Calculations on the dissociation of adsorbed IrH(PF3)4 into adsorbed Ir(PF3)4 and H on PF3-precovered Ir(111) (1.9 PF3 per nm²) (surface cell area 1.61 nm²) with rev-vdW-DF2 (remark: this method missed its lab check on clean surfaces' barriers; an adsorbed state may be short-lived; only a state on top of the layer, and a chemisorbed one may have been missed; no saddle, as the path falls straight to the products; further bonds break past the saddle) yield a maximum energy along the proposed reaction path, relative to the adsorbed reactant of 0.21 eV.
Calculations on dissociation of adsorbed Si2H6 into SiH3SiH2* and H* on Si-terminated TaSi2(10-12) bearing 7.9 CH3O per nm² (surface cell area 1.53 nm²) with rev-vdW-DF2 (remark: this method missed its lab check on clean surfaces' barriers; the surface itself rearranges; the layer rearranges into a lower form than its reference; an adsorbed state may be short-lived; it may split as it lands; the layer has a lower arrangement that the search missed; counts from the reactant's rearranged layer; the top may be too high, as its layer is in a higher form than the reactant's; the search may have missed a lower arrangement of the layer; may include a further rebuilding of the surface; the barrier may be far too high, as the top wasn't joined to the reactant; no saddle, as the path falls straight to the products) yield a maximum energy along the proposed reaction path, relative to the adsorbed reactant of 0.68 eV.
With rev-vdW-DF2, we obtain for Al(C2H5)3(ads) → Al(C2H5)2(ads) + C2H5(ads) on Al3Ti(110) (Al termination, Ti precoverage 17.9 nm⁻²) (surface cell area 1.4 nm²) (remark: this method missed its lab check on clean surfaces' barriers; the program warned about an electronic state; an adsorbed state may be short-lived; it may split as it lands; no saddle, and the path may rise further) a maximum energy along the proposed reaction path, relative to the adsorbed reactant of 0.03 eV.
With rev-vdW-DF2, we obtain for RuF5(ads) → RuF4(ads) + F(ads) over F-precovered (10.3 per nm²) Ru/Si-terminated RuSi(110) of the CsCl type (surface cell area 0.97 nm²) (remark: this method missed its lab check on clean surfaces' barriers; the surface itself rearranges; the layer rearranges into a lower form than its reference; an adsorbed state may be short-lived; the layer has a lower arrangement that the search missed; counts from the reactant's rearranged layer; the top may be too high, as its layer is in a higher form than the reactant's; the search may have missed a lower arrangement of the layer; may include a further rebuilding of the surface; the layer is metastable; no saddle was found on the path) a maximum energy along the proposed reaction path, relative to the adsorbed reactant of 0.36 eV.
With RPBE//rev-vdW-DF2, we obtain for the reaction Ru(EtCp)(dmpd)* → Ru(dmpd)* + (EtCp)* on Ru(10-15) precovered with 5.9 CO per nm² (1.69 nm² cell, dmpd: 2,4-dimethylpentadienyl) (remark: no saddle was found on the path; the reactant is unbound in this method, so this means little; the top lies below the separated reactants or products) a maximum energy along the proposed reaction path, relative to the adsorbed reactant of -0.10 eV.
Calculations on the surface reaction HCOOH* → COOH* + H* over Rh(211) in the presence of 1.7 adsorbed acac groups per nm² (1.78 nm² cell, acac: acetylacetonate) with optB88-vdW//rev-vdW-DF2 (remark: the same calculation in rev-vdW-DF2 missed its lab check on clean surfaces' barriers; no saddle, as the path falls straight to the products) yield a maximum energy along the proposed reaction path, relative to the adsorbed reactant of 0.30 eV and an E_max(proposed path) − E(separately adsorbed products) of 1.16 eV.
With rev-vdW-DF2, we obtain for the reaction Si3H8* → SiH3SiH2* + SiH3* on Si-terminated NiSi2(111) precovered with 8.7 Cl per nm² (1.15 nm² cell) (remark: this method missed its lab check on clean surfaces' barriers; the surface itself rearranges; no saddle, and the path may rise further) a maximum energy along the proposed reaction path, relative to the adsorbed reactant of 2.78 eV and a maximum energy along the proposed reaction path, relative to the gas-phase reactant of 2.41 eV.
With r2SCAN+rVV10//rev-vdW-DF2, we obtain for the reaction Al(N(CH3)2)(CH3)2* → Al(N(CH3)2)(CH3)* + CH3* on Al-terminated D023-ZrAl3(110) (remark: the same calculation in rev-vdW-DF2 missed its lab check; no saddle, as the path falls straight to the products; the top lies below the separated reactants or products) a maximum energy along the proposed reaction path, relative to the adsorbed reactant of -0.02 eV and a maximum energy along the proposed reaction path, relative to the gas-phase reactant of -2.23 eV.
Calculations on the reaction Sc(Me-amd)Cp2* → Sc(cyclo[CCHCHCHCH])(Me-amd)(Cp)* + H* on Al/Sc-terminated Al3Sc(111) precovered with 10.3 Sc per nm² (2.03 nm² cell, Me-amd: N,N'-dimethylacetamidinate) with r2SCAN+rVV10//rev-vdW-DF2 (remark: the same calculation in rev-vdW-DF2 missed its lab check on clean surfaces' barriers; may include the slab's own magnetism; the program warned about an electronic state; an adsorbate's ring lies on the surface, and has nearly left its metal; an adsorbed state may be short-lived; it may split as it lands; the barrier may be far too high, as the path may not begin at the reactant's lowest pose; the surface itself rearranges; the barrier may be far too high, as the top wasn't joined to the reactant; no saddle, as the path falls straight to the products) yield a maximum energy along the proposed reaction path, relative to the adsorbed reactant of 0.14 eV.
With rev-vdW-DF2, we obtain for ligand loss on Co(0001) (Co(acac)3* → Co(acac)2* + acac*) (acac: acetylacetonate) (remark: this method missed its lab check; close to its periodic image, so may depend on the cell's size; it probably has a faster way to split; no saddle, and the path may rise further) a maximum energy along the proposed reaction path, relative to the adsorbed reactant of 0.28 eV and a maximum energy along the proposed reaction path, relative to the gas-phase reactant of -2.33 eV.
Calculations on I elimination from adsorbed SiH2I2 to adsorbed SiH2I on Si-terminated CoSi2(111) carrying 3.4 EtCp/nm² (surface cell area 1.49 nm²) with r2SCAN+rVV10//rev-vdW-DF2 (remark: the same calculation in rev-vdW-DF2 missed its lab check on clean surfaces' barriers; the layer has a lower arrangement that the search missed; a lower path may have been missed; no saddle, and the path may rise further) yield a maximum energy along the proposed reaction path, relative to the adsorbed reactant of 2.27 eV and a maximum energy along the proposed reaction path, relative to the gas-phase reactant of 1.76 eV.
Calculations on the dissociation of adsorbed Al(CH3)2 into adsorbed Al(CH3) and CH3 on mixed Al/Co-terminated CoAl(110) precovered with 14.3 aluminum atoms per nm² (surface cell area 0.91 nm²) with r2SCAN+rVV10//rev-vdW-DF2 (remark: the same calculation in rev-vdW-DF2 missed its lab check on clean surfaces' barriers; an adsorbed state may be short-lived; no saddle, as the path falls straight to the products; the slab's lower magnetic state isn't used; the top lies below the separated reactants or products) yield a maximum energy along the proposed reaction path, relative to the adsorbed reactant of -0.09 eV.
With optB88-vdW//rev-vdW-DF2, we obtain for the reaction SiH3CH3* → SiH2CH3* + H* on Si-terminated tetragonal WSi2(112) precovered with 18.5 W per nm² (1.24 nm² cell) (remark: the same calculation in rev-vdW-DF2 missed its lab check on clean surfaces' barriers; an adsorbed state may be short-lived; it may split as it lands; the barrier may be far too high, as the path may not begin at the reactant's lowest pose; the layer is metastable; the barrier may be far too high, as the top wasn't joined to the reactant; no saddle, as the path falls straight to the products) a maximum energy along the proposed reaction path, relative to the adsorbed reactant of 0.55 eV.
With r2SCAN+rVV10//rev-vdW-DF2, we obtain for the reaction O2* → 2 O* on Si/Ti-terminated C54-TiSi2(131) (axes a < b < c) (remark: the same calculation in rev-vdW-DF2 missed its lab check; it probably has a faster way to split; no saddle, as the path falls straight to the products) a maximum energy along the proposed reaction path, relative to the adsorbed reactant of 0.14 eV and a maximum energy along the proposed reaction path, relative to the gas-phase reactant of -2.98 eV.